Calculations on the S_C defect in 4H-silicon carbide (4H polytype, charge +1, spin 1/2, on the hexagonal site of C, about Cs symmetry, nucleus: S with 4 Si at 2.18 to 2.31 Å, part of the defect, 2.31 Å from the atom with the most spin) with DD-PBE0 on HSE06 geometries yield a ³³S quadrupolar coupling constant C_Q of 5.01 MHz and a Voronoi atomic spin population ρ of 0.025 electrons.